reidite (zirconium orthosilicate) by DFT-HSE06 -> calculated band gap 5.98 eV; vs observed: ZrSiO4 (body-centred tetragonal, I41/amd): band gap = 6.5 eV (approximate)
CuBe2AlTe4 [I-42m] by HSE06+D3 -> calculated band gap 2.26 eV
triclinic Cu12SnSi5O18 [P1, No. 1], no spin by B3LYP -> calculated band gap 2.41 eV
Hg5Cd11P32 [P1] by DFT-HSE06 -> calculated band gap 2.06 eV
BaTeSe [Cc] by DFT-HSE06 -> calculated band gap 1.25 eV
CdSeS [Pca21] by G0W0 with spin-orbit coupling -> calculated band gap 2.00 eV
MgV2N3 [Cm] by DFT-r2SCAN -> calculated band gap 0.07 eV
Ca16La7BeSb8O48 [P1] by r²SCANh -> calculated band gap 0.00 eV
monoclinic MgBe2(PO4)2 [C2/c, No. 15] by DFT-HSE06 -> calculated band gap 7.70 eV
hexagonal Sr2PtO4 [P-62m, No. 189] by DFT-r2SCAN -> calculated band gap 1.02 eV
Na4FeS4 [P-421c] by r²SCAN+rVV10 -> calculated band gap 0.00 eV
tetragonal KGa3F8 [P4/nmm, No. 129] by DFT-HSE06 -> calculated band gap 4.58 eV
Ta3Co4Be7Si [Fm-3m] by DFT-r2SCAN -> calculated band gap 0.00 eV
cubic Al32BiAs31 [P-43m, No. 215] by r²SCANh -> calculated band gap 2.08 eV
Ra3MgAu5 [Pmmn] by DFT-r2SCAN -> calculated band gap 0.00 eV
hexagonal Ta4Nb4Ge3C6 [P-6m2, No. 187] by DFT-r2SCAN -> calculated band gap 0.00 eV